Simulation summary

At the r²SCAN on HSE06 geometries level, the complex formed by a Sn substitutional on Hf and a Ti substitutional on Hf in baddeleyite-type hafnium dioxide (charge -1, spin 1/2, about C1 symmetry, nucleus: O with 3 Hf at 2.12 to 2.21 Å and 1 Ti at 2.19 Å, 2.19 Å from the atom with the most spin) shows a quadrupole coupling eQVzz/h of ¹⁷O of -0.58 MHz and a net spin on the atom (in its Voronoi cell) of 0.014 electrons.
According to LAK ΔSCF on r²SCAN geometries, an O atom (neighbours Ga at 1.84 Å (which has 5 O), Ga at 1.93 Å (5 O), Ga at 1.94 Å (5 O)) in non-crystalline Ga2O3 (non-defective cell, melt-quench realization 5) (remark: not checked against measurements; a learned potential made the glass) has a core-level O 1s binding-energy shift (relative to its element's mean in the defect-free film) of -0.68 eV.
At the optB88-vdW//rev-vdW-DF2 level, the reaction Ni(NO)* → Ni* + NO* on Ni/Si-terminated NiSi(010) (axes b < a < c) (remark: this method puts whole depositions too far uphill) shows a reaction energy (each species adsorbed separately) of -0.53 eV.
According to r²SCAN with semicore states, an O atom (bonded to 2 In and 1 Ga at 1.82 to 2.20 Å) in a-InGaO (In:Ga = 3:1) (non-defective cell, melt-quench realization 7) (remark: such values missed their lab check; a learned potential made the glass) has a quadrupole coupling C_Q of ¹⁷O of 3.66 MHz.
According to TASK, a Si vacancy near the interface of Si2N2O on Si(001) (3.5 Å into the Si from interface 2, at a site bonded to 4 Si) (remark: one site in one model; shallow levels aren't counted; a nearby site is lower; a lower state of another sort isn't counted; includes a wider rearrangement of the stack; the carrier is trapped on other atoms nearby; its rebonding leaves an atom further out short of a bond) has a stable charge with the Fermi level at the VBM of Si of 1 e and a stable charge with the Fermi level at the CBM of Si of -2 e.
According to PBEsol on r²SCAN+rVV10 geometries, a polar Pca2_1 Hf0.5Zr0.5O2(001) slab between two TaN(110) electrodes held at the same potential (tFE = 8 cation layers, ordered cations, B1-TaN strained to the FE lattice, abrupt monodomain model, P vs. cubic fluorite) (remark: not checked against measurements) has an out-of-plane electric field in the film (negative if it opposes the polarization) of -4.1 MV/cm.
According to a collision-limit estimate on PBE0-D3(BJ), the gas-phase reaction CuCp(PF3) → CuCp + PF3 (remark: not checked against measurements) has a log10 of an upper bound on the high-pressure rate constant in s⁻¹ (200 °C) of -2.3, a log10 of an upper bound on the high-pressure rate constant in s⁻¹ (300 °C) of 1.3 and a log10 of an upper bound on the high-pressure rate constant in s⁻¹ (400 °C) of 3.9.
At the hybrid DFT (HSE06) level, Se on a lattice site in diamond-cubic germanium in Fd-3m, no. 227 (lowest-energy configuration for each charge state) shows a transition level above the valence band top at a hydrostatic volume change of -1.5% (+2/+1) of 0.254 eV, a transition level above the valence band top at a hydrostatic volume change of +1.5% (+2/+1) of 0.236 eV, a transition level above the valence band top at -2% biaxial strain in the (001) plane (+2/+1) of 0.148 eV, a transition level above the valence band top at +2% biaxial strain in the (001) plane (+2/+1) of 0.042 eV, a transition level above the valence band top at -1% strain under uniaxial stress along [110] (+2/+1) of 0.176 eV and a transition level above the valence band top at +1% strain under uniaxial stress along [110] (+2/+1) of 0.192 eV.
According to hybrid DFT (HSE06), a N antisite on the B site in zinc blende boron nitride (charge +1, spin 1/2, about C3v symmetry, nucleus: B with 4 N at 1.54 to 1.63 Å, 3.12 Å from the atom with the most spin, mean of 6 alike) (remark: in a test radical the isotropic part was over 25% off the all-electron value) has a principal ¹¹B hyperfine value (smallest in size) of -0.04 MHz, a principal ¹¹B hyperfine value (middle in size) of -0.22 MHz, a principal ¹¹B hyperfine value (largest in size) of 2.40 MHz and a core-polarization part of the isotropic ¹¹B hyperfine coupling of -0.15 MHz.
According to DFT (r2SCAN), an O atom (bonded to 1 In and 3 Zn; 3.87 Å from the defect) at an O vacancy (charge +2; the missing O was bonded to 2 In and 2 Zn; nearest metals In at 2.2 Å, Zn at 2.3 Å, Zn at 2.5 Å, In at 2.7 Å and Zn at 2.9 Å) in amorphous In-Zn oxide (In:Zn = 1:1) (remark: not checked against measurements; a learned potential made the glass; includes a lasting rearrangement of the glass; without the cell's charged background, about 0.2 eV higher per unit of positive charge; with the core hole its sign may differ) has an initial-state O 1s binding-energy shift (relative to its element's mean in the defect-free film) of 0.39 eV and an initial-state O 1s binding-energy shift (relative to the same atom without the defect) of 0.31 eV.
At the hybrid DFT (HSE06) level, the complex formed by a B substitutional on Mg and a B substitutional on Mg in B1 magnesia (charge -1, spin 1/2, about C2v symmetry, nucleus: B with 2 O at 1.44 to 1.50 Å, 1 B at 1.55 Å and 1 Mg at 2.39 Å, part of the defect and with the most spin, mean of 2 alike) (remark: in a test radical the isotropic part was over 25% off the all-electron value) shows a principal ¹¹B hyperfine value (smallest in size) of -25.5 MHz, a principal ¹¹B hyperfine value (middle in size) of -27.6 MHz, a principal ¹¹B hyperfine value (largest in size) of 54.2 MHz and a core-polarization part of the isotropic ¹¹B hyperfine coupling of -38.4 MHz.
At the ωB97M-V//ωB97X-D3(BJ) level, the gas-phase dissociative electron attachment e⁻ + Zr(OMe)4(PH3) → Zr(OMe)4⁻ + PH3 (remark: not checked against measurements) shows a thermochemical threshold energy at 0 K of 0.61 eV.